Computed values

Crystal; Symmetry; Case; Functional; Remark; Result
copper (Cu); Fm-3m, cubic; ordered Pd-for-Cu substitution (1 per 16 Cu sites), neutral Cu15Pd cell with Im-3m symmetry, [110] tension, lateral contraction and shears free to relax; RPBE; -; true tensile stress (at 10% tensile strain) 3.93 GPa
titanium(IV) oxide (TiO2); P4_2/mnm, tetragonal; rutile-type, [001] uniaxial tension, all other stress components relaxed; r²SCAN; past the first instability in r2SCAN; "true tensile stress (at 15% tensile strain) 38.1 GPa; true tensile stress (at 17.5% tensile strain) 41.7 GPa; true tensile stress (at 20% tensile strain) 44.6 GPa; true tensile stress (at 22.5% tensile strain) 47.0 GPa; true tensile stress (at 25% tensile strain) 48.8 GPa; true tensile stress (at 27.5% tensile strain) 50.3 GPa"
nickel monosilicide (NiSi); Pnma, orthorhombic; MnP-type, b < a < c, uniaxial strain perpendicular to (010), transverse lattice vectors fixed; GGA-PBEsol; not well converged with the k-mesh, so an early peak may not be real; "true tensile stress (at 1.2% tensile strain) 2.93 GPa; true tensile stress (at 3% tensile strain) 7.02 GPa; true tensile stress (at 6% tensile strain) 13.3 GPa; true tensile stress (at 9% tensile strain) 19.0 GPa; true tensile stress (at 12% tensile strain) 23.6 GPa"
Ga2O3; R-3c; corundum-type structure, in tension along [0001], other stresses relaxed; RPBE; past the first instability in r2SCAN; true tensile stress (at 20% tensile strain) 27.0 GPa
potassium metatantalate (KTaO3); Pm-3m, cubic; cubic perovskite, uniaxial tension along [111], lateral stresses relaxed; GGA-PBEsol; past the first instability in r2SCAN; "true tensile stress (at 45% tensile strain) 72.2 GPa; true tensile stress (at 47.5% tensile strain) 72.6 GPa; true tensile stress (at 50% tensile strain) 72.4 GPa; true tensile stress (at 52.5% tensile strain) 72.6 GPa; true tensile stress (at 55% tensile strain) 72.0 GPa; true tensile stress (at 57.5% tensile strain) 71.2 GPa"
beryllium monoxide (BeO); P6_3mc, hexagonal; wurtzite phase, under uniaxial tensile stress in the [0001] direction; GGA-PBEsol; -; "true tensile stress (at 10.9% tensile strain) 33.5 GPa; true tensile stress (at 12.5% tensile strain) 32.4 GPa"
ZnCu; Pm-3m, cubic; under uniaxial tension along [100], all other stress components relaxed; GGA-PBEsol; so low a stress is rough, and there may be a later peak; "true tensile stress (at 1% tensile strain) 0.15 GPa; true tensile stress (at 2.5% tensile strain) 0.47 GPa; true tensile stress (at 3.1% tensile strain) 0.54 GPa; true tensile stress (at 3.8% tensile strain) 0.56 GPa; true tensile stress (at 4.1% tensile strain) 0.55 GPa; true tensile stress (at 4.4% tensile strain) 0.54 GPa"
scandium(III) nitride (ScN); Fm-3m, cubic; under uniaxial tension along [110], all other stress components relaxed; RPBE; -; "true tensile stress (at 1% tensile strain) 3.46 GPa; true tensile stress (at 2.5% tensile strain) 8.31 GPa; true tensile stress (at 5% tensile strain) 15.4 GPa"
CuI; F-43m; in tension along [110], other stresses relaxed; r²SCAN; -; true tensile stress (at 15% tensile strain) 4.60 GPa
IrAl3; P63/mmc; Na3As-type structure, in tension along [10-10], other stresses relaxed; GGA-PBEsol; -; "true tensile stress (at 11.2% tensile strain) 9.17 GPa; true tensile stress (at 11.9% tensile strain) 9.24 GPa"
rhodium monosilicide (RhSi); P2_13, cubic; B20 structure, tension along [110], transverse stresses relaxed; RPBE; -; "true tensile stress (at 1% tensile strain) 2.16 GPa; true tensile stress (at 2.5% tensile strain) 5.15 GPa; true tensile stress (at 5% tensile strain) 9.37 GPa; true tensile stress (at 6.2% tensile strain) 11.1 GPa; true tensile stress (at 7.5% tensile strain) 12.6 GPa; true tensile stress (at 8.1% tensile strain) 13.3 GPa"
SiC; P63mc; 6H polytype, in tension along [10-10], other stresses relaxed; GGA-PBEsol; -; "true tensile stress (at 15% tensile strain) 50.1 GPa; true tensile stress (at 17.5% tensile strain) 52.2 GPa; true tensile stress (at 20% tensile strain) 51.1 GPa"